We ran PBEsol on HSE06 geometries on a Fe interstitial in zinc-blende SiGe [No. 216] (an ordered alloy, charge +1, spin 3/2, about C3v symmetry, nucleus: Ge with 4 Si at 2.40 to 2.47 Å and 1 Fe at 2.78 Å, 2.78 Å from the atom with the most spin, mean of 3 alike) (remark: the isotropic part lacks core polarization) and found that its isotropic ⁷³Ge hyperfine coupling a is -2.76 MHz and its axial ⁷³Ge hyperfine coupling b (A∥ = a + 2b) is -0.39 MHz.